Calculated properties

- amorphous indium gallium zinc oxide with an atomic ratio of In:Ga:Zn = 1:2:1, H atom (of a hydroxyl; nearest O at 0.984 and 1.85 Å; its O has Ga at 1.89 Å (which has 4 O), Ga at 1.97 Å (5 O)) at interstitial H (charge +1; as a hydroxyl; nearest metals Ga at 2.3 Å, Ga at 2.4 Å, In at 2.8 Å, Ga at 2.9 Å and In at 3.0 Å): r2SCAN meta-GGA (remark: such values missed their lab check, which had only other elements; a learned potential made the glass; includes a lasting rearrangement of the glass) C_Q(²H) 0.236 MHz, EFG asymmetry parameter η 0.16
- the gas-phase insertion WF6 + GeH2 → W(GeH2F)F5: PW6B95-D3(BJ)//ωB97X-D3(BJ) (remark: the same calculation in ωB97M-V missed its lab check on transition metals' reaction enthalpies) reaction enthalpy ΔHr (298 K) -70.0 kJ/mol
- amorphous SiO2 with 4.1 OH per nm², reaction O-H* + O-B(NMe2)2* → (O)2B(NMe2)* + HNMe2 (later ligand exchange; following O-H* + B(NMe2)3 → O-B(NMe2)2* + HNMe2; the grafted B is bonded to one O of the surface), 1.45 nm² cell: r²SCAN+rVV10 (remark: one patch of a glass that a learned potential made; charges from the smooth valence density) AIM charge of the reacting O atom in the transition structure -1.55 e, AIM charge of the reacting H atom in the transition structure 0.56 e, AIM charge of the reacting B atom in the transition structure 2.29 e, AIM charge of the reacting N atom in the transition structure -1.43 e
- F-modified Si(100) (13.5 F nm⁻² added to the bare p(2×2) buckled-dimer reconstruction), one impact of a neutral 5 eV H atom, incidence along the normal, impact parameter b = 1.30 Å to F at height 0.8 Å above the top and b = 1.50 Å to F at height 0.6 Å above the top, aimed 0.1 Å from the highest Si atom, slab at 0 K, at maximum projectile force: r2SCAN meta-GGA (remark: not checked against measurements; one trajectory, not a mean) potential energy relative to the slab at rest and the projectile at infinity 4.17 eV
- In-Zn-O in the amorphous phase (In:Zn at. ratio 1:2), Zn atom (bonded to 4 O; 3.75 Å from the defect) at an O vacancy holding one H (charge -1; as H on metal; the missing O was bonded to 1 In and 3 Zn; nearest metals Zn at 1.9 Å, Zn at 2.1 Å, In at 2.3 Å, Zn at 2.4 Å and Zn at 2.8 Å): r2SCAN meta-GGA (remark: not checked against measurements; a learned potential made the glass; it may ionize in a larger cell; metals trap two of the electrons, and in HSE06 such forms are almost never as stable as charge +1; without the cell's charged background, about 0.2 eV higher per unit of positive charge; with the core hole its sign may differ) Zn 1s XPS binding energy shift (initial-state approximation) referenced to the mean of all Zn sites in the defect-free film 0.02 eV, Zn 1s BE shift (initial state only, same atom, defective minus pristine) 0.16 eV
- Cd substituting for Ti at the (11-21)[1-100] symmetric tilt grain boundary in hcp Ti, 36-site bicrystal, 5.1 Å wide at its narrowest, GBs every 13 Å, one Cd atom per 0.25 nm² of GB, strained along the GB normal at 0 K with lateral lattice constants fixed, ε = 0 at the pristine bicrystal length, positive = tensile: r2SCAN meta-GGA (remark: a lower structure of the boundary may exist; the cell's two boundaries interact; the boundary hardly binds this guest, so it's unlikely to reach this coverage) tensile stress at 0% strain -0.3 GPa, tensile stress at 3% strain 4.7 GPa, tensile stress at 6% strain 8.7 GPa, tensile stress at 9% strain 11.3 GPa, tensile stress at 12% strain 13.0 GPa, tensile stress at 15% strain 14.6 GPa
- m-zirconia, (F_O + Cl_O) complex, charge -1, spin 1/2, on the O site with 3 Zr at a mean 2.09 Å and the O site with 3 Zr at a mean 2.09 Å, about C1 symmetry, nucleus: Zr with 6 O at 2.09 to 2.37 Å and 1 Cl at 2.49 Å, with the most spin: DD-PBE0 on HSE06 geometries (remark: hardly checked against measurements for such a metal; this charge is never the stable one; much of the isotropic part may be the PAW potential's error; the isotropic part is numerically unsure by about 3 MHz; the orbital term is left out, and may be large; the isotropic part lacks core polarization) isotropic ⁹¹Zr HFCC 50.3 MHz
- h-BN in P63/mmc, vacancy of B, at the measured lattice, charge 0, spin 1/2, about C2v symmetry, nucleus: B with 3 N at 1.41 to 1.46 Å, 2.96 Å from the atom with the most spin, mean of 2 alike: HSE06 hybrid DFT (remark: may be spin-contaminated; in a test radical the isotropic part was over 25% off the all-electron value) A(¹¹B) principal value (smallest in magnitude) -4.54 MHz, principal ¹¹B hyperfine coupling constant with the second-largest absolute value 13.8 MHz, ¹¹B hyperfine tensor eigenvalue of largest magnitude 14.9 MHz, core contribution to A_iso(¹¹B) -0.57 MHz
- gaseous ScH(tBu)2, name: bis(tert-butyl)hydridoscandium: ωB97M-V//ωB97X-D3(BJ) C 2p character of the vertically ionized orbital 60 %, H 1s character of the vertically ionized orbital 20 %, Sc 3d character of the vertically ionized orbital 12 %, hole-orbital RMS radius (vertical ionisation) 1.9 angstrom
- AlN(10-10) with NH2 and H coadsorbed one per site on all first-layer Al and N atoms respectively, band of the twist of NH2 bonded to Al and Hf (mixed with the wag of NH2 bonded to Al and Hf; one mode per cell) at the reacting site before the step N-H* + N-Hf(NH2)3* → (N)2Hf(NH2)2* + NH3 (earlier: HfCl4 binds at N-H and loses Cl as HCl, then NH3 replaces the grafted group's Cl with NH2, releasing HCl (three times)), 0.9 nm² per periodic cell: rev-vdW-DF2 ω_harm 808 cm-1
- reaction Ru(cyclo[C(CH2CH2)CHCHCHCH])(EtCp)* → Ru(EtCp)* + cyclo[C(CH2CH2)CHCHCHCH]* on Al/Ru-terminated RuAl(110): rev-vdW-DF2 (remark: this method missed its lab check; an adsorbate's ring lies on the surface, and has nearly left its metal) activation barrier relative to the adsorbed reactant 0.61 eV
- SiF3–OSiH3 + H3O⁺(aq) (Si–O acid hydrolysis, SiO2 cluster model), 1 extra explicit H2O, 1 M etchant, associative mechanism: ωB97M-V/C-PCM//B3LYP-D4 (remark: this method missed its lab check; a structure keeps a stray imaginary mode; with so few waters the separated reactants lie too high, so the etchant seems too reactive) ΔG of the second intermediate vs. separated reactants (adduct, 25 °C) 83.4 kJ/mol
- MoSi2 (molybdenum disilicide) in I4/mmm, chromium diffusing by the vacancy mechanism, Mo-site substitutional–vacancy pair, vacancy also on the Mo site: optB86b-vdW on r²SCAN geometries (remark: not checked against measurements; an upper bound; activation energies built on it missed their lab check) migration barrier within the (001) plane 5.92 eV, upper limit on the migration energy for diffusion in all three dimensions 7.78 eV, highest transition-state energy among the impurity hops, referenced to the ground-state impurity–vacancy complex 5.28 eV
- conversion of adsorbed Al(C2H5)3Cl and adsorbed NiCl into adsorbed Al(C2H5)2Cl and adsorbed Ni(C2H5)Cl on Al-terminated Ni2Al3(10-11): harmonic transition-state theory on RPBE//rev-vdW-DF2 log10(kf/s⁻¹) at 200 °C, per site at unit coverages -2.5, log10(kf/s⁻¹) at 300 °C, per site at unit coverages 0.1, log10(kf/s⁻¹) at 400 °C, per site at unit coverages 1.8, log10 of the reverse reaction rate per site in s⁻¹ at unit coverages and 300 °C -3.5
- amorphous SiOₓ with x = 1.5 (modelled as Si44O66), reaction Si-Si + H2 → Si-H + H-Si of one molecule with one Si-Si bond, lowest found in a search over such bonds: r²SCAN+rVV10 (remark: barely checked against measurements; the glass is a bond-switching model; probably about 0.2 eV too low, to judge by coupled cluster on molecules) transition state energy ETS (referenced to the free gas and pristine glass) 1.76 eV
- alpha-quartz germanium dioxide, (Y_Ge + P_Ge) complex, charge +1, spin 1/2, about C1 symmetry, nucleus: O with 1 Ge at 1.71 Å and 1 Y at 2.06 Å, 2.87 Å from the atom with the most spin: r²SCAN on HSE06 geometries (remark: a lower, rearranged state exists) eQV_zz/h at the ¹⁷O nucleus -5.31 MHz, site spin magnetisation (Voronoi-cell integration) 0.083 electrons
- V_Ge near the SiO2/Ge(001) interface, 3.4 Å into Ge from interface 1, 4-fold Ge-coordinated site: HSE06 hybrid DFT (remark: one site in one model) net spin polarization N↑ − N↓ in charge state -1 1 μ_B, d_min(Ge–Ge) across the vacancy, q = -1 3.12 angstrom, highest Hirshfeld atomic spin density, on Ge, q = -1 0.18 μ_B
- β-gallium oxide in C2/m, (Zn_Ga + S_O) complex, charge +3, at a 6-fold site of Ga and a 4-fold site of O, C1 but nearly Cs symmetry, local vibrational mode: the highest of 2: HSE06 at r²SCAN's lattice (remark: its lab check passed, but had no case like this) harmonic vibrational wavenumber 952 cm-1
- gas-phase dissociative ionization e⁻ + MnCp(CO)(PH3) → MnCp(PH3)⁺ + CO + 2 e⁻: B2GP-PLYP-D3(BJ)//ωB97X-D3(BJ) (remark: not checked against measurements; a ground state's spin is unsure; spin-contaminated) 0 K thermochemical threshold energy 6.03 eV
- zinc blende aluminum arsenide, Ti_Al, lowest-energy structure taken separately for each charge: HSE06 hybrid DFT (remark: not checked against measurements) ε(+1/0) − E_VBM at ΔV/V = -1.5% (hydrostatic) 0.665 eV, ε(+1/0) − E_VBM at ΔV/V = +1.5% (hydrostatic) 0.628 eV, charge transition level ε(+1/0) relative to the VBM at -2% biaxial strain in the (001) plane, most favorable defect orientation 0.564 eV, charge transition level ε(+1/0) relative to the VBM at +2% biaxial strain in the (001) plane, most favorable defect orientation 0.470 eV, thermodynamic transition level (+1/0) relative to the valence band maximum, uniaxial stress along [110] giving -1% strain, energetically preferred orientation 0.583 eV, thermodynamic transition level (+1/0) relative to the valence band maximum, uniaxial stress along [110] giving +1% strain, energetically preferred orientation 0.605 eV
- F⁻-induced Ge–O bond scission of Ge(OH)3-OH in water, 3 additional explicit H₂O, etchant at 1 mol L⁻¹, associative reaction path: PBE0-D3(BJ)/SMD//B3LYP-D4 (remark: this method missed its lab check) ΔG(INT) vs. separated reactants (adduct, 25 °C) 14.2 kJ/mol, G(TS2) − ΣG(isolated reactants) for Ge–O bond breaking with 2 H transfers at 25 °C 65.2 kJ/mol, G(product complex) − G(separated reactants) at 25 °C 38.1 kJ/mol
- wurtzite BeO in P63mc, Li on Be's site, charge -1, atom: Be with 4 O at 1.58 to 1.67 Å, 2.7 Å from the defect: PBEsol ΔSCF on r²SCAN geometries (remark: such values missed their lab check, which had only other elements) ΔBE(Be 1s) vs. defect-free bulk -0.80 eV
- bixbyite In2O3 in Ia-3, vanadium (V, which isn't a vacancy) on In's site, charge 0, spin 1, on the In site with 6 O at a mean 2.19 Å, about C2 symmetry, nucleus: In with 6 O at 2.14 to 2.23 Å, 3.33 Å from the atom with the most spin, mean of 2 alike: HSE06 hybrid DFT (remark: rough, as it's sensitive to the k-mesh; the isotropic part lacks core polarization) ¹¹⁵In hyperfine A-tensor eigenvalue with the smallest absolute value 58.4 MHz, principal ¹¹⁵In hyperfine coupling constant of intermediate magnitude 58.5 MHz, ¹¹⁵In hyperfine A-tensor eigenvalue with the largest absolute value 62.1 MHz
- single Zn atom on free-standing monolayer 1H-WSe2 with a V_WSe6 vacancy complex (one W and its six Se neighbours missing), at its adsorption site: r²SCAN+rVV10 net atomic charge of Zn from Bader analysis 0.10 e, local magnetic moment on the Zn atom from Hirshfeld partitioning 0.03 μ_B, total spin magnetic moment 2 μ_B, nearest-neighbour Zn–W distance 3.03 angstrom
- reaction SiF3-OSi(OH)3 + CH3COOH (aq, Si-O cleavage, SiO2 cluster model), 3 additional explicit H₂O, etchant at 1 mol L⁻¹, associative reaction path: ωB97M-V/SMD//B3LYP-D4 (remark: this method missed its lab check) G(product complex) − G(separated reactants) at 25 °C 30.3 kJ/mol
- gas-phase abstraction Ru(cod)(CO)3 + OH → Ru(cyclo[CH2CH2CHCHCH2CHCHCH])(CO)3 + H2O, cod: 1,5-cyclooctadiene: PBE0-D3(BJ)//ωB97X-D3(BJ) (remark: the same calculation in ωB97M-V missed its lab check on transition metals' reaction enthalpies) reaction enthalpy ΔHr (298 K) -135.1 kJ/mol
- monoclinic hafnium oxide in P21/c, (Sn_Hf + Si_Hf) complex, charge +1, spin 1/2, about C1 symmetry, nucleus: O with 1 Si at 1.67 Å and 2 Hf at 2.21 to 2.76 Å, 2.14 Å from the atom with the most spin: r²SCAN on HSE06 geometries (remark: in a test radical the isotropic part was over 25% off the all-electron value) isotropic hyperfine interaction with the oxygen-17 nucleus -77.1 MHz, anisotropic part b of the ¹⁷O hyperfine interaction (A∥ = a_iso + 2b) -56.0 MHz
- amorphous indium gallium zinc oxide with an atomic ratio of In:Ga:Zn = 1:3:2, In atom (neighbours O at 2.12, 2.13, 2.14, 2.22, 2.26 and 2.27 Å; nearest metal Zn at 2.98 Å; 3.53 Å from the defect) at an O vacancy (charge +2; the missing O was bonded to 2 Ga; nearest metals Ga at 1.6 Å, Ga at 2.7 Å, Zn at 2.8 Å, Ga at 3.1 Å and In at 3.5 Å): LAK on r²SCAN geometries (remark: such values missed their lab check, which had only other elements; a learned potential made the glass; includes a lasting rearrangement of the glass) C_Q (e²qQ/h) of ¹¹⁵In 140 MHz, EFG asymmetry parameter η 0.70
- splitting of the silicon–oxygen bond in SiF3-OH by the joint action of H3PO4 and the H3O⁺ cation in water, 3 extra explicit H2O, [preassociated etchant] = 1 M, associative mechanism: r²SCAN-D4/SMD//B3LYP-D4 (remark: this method missed its lab check) Gibbs free energy barrier at 25 °C (largest rise from the reactants or any preceding minimum) 52.6 kJ/mol, log10 of the Eyring rate constant per bond (s⁻¹) at 25 °C and 1 M preassociated etchant 3.6
- HfSSe-on-ZrS2 bilayer, AbC CbA stacked, with the HfSSe layer ordered Se-Hf-S upward, stacking listed bottom to top, anions in uppercase, layers strained to a common in-plane lattice constant: HSE06-D3(BJ) on r²SCAN+rVV10 geometries (remark: not checked against measurements; sensitive to the layer spacing, which this method didn't relax) energy referenced to the AbC AcB stacking order 106.67 meV per unit cell
- diffusion of the N vacancy in bulk rock-salt ZrN: RPBE (remark: not checked against measurements) Em 3.22 eV
- clean Ge(001)-(2×1) surface, reaction PH3(g) → PH2* + H* (dissociative adsorption; PH2 goes to the B atom and H to the Ge atom) at the two atoms of one dimer (bare Ge and bare B), in-plane supercell area 2.56 nm²: rev-vdW-DF2//r²SCAN+rVV10 (remark: not checked against measurements) adsorption energy prior to reaction, negative for binding -1.19 eV, energy change on going from the separated reactants to the product -1.29 eV, reaction energy ΔE, separated reactants → product, at the most favorable site found -1.54 eV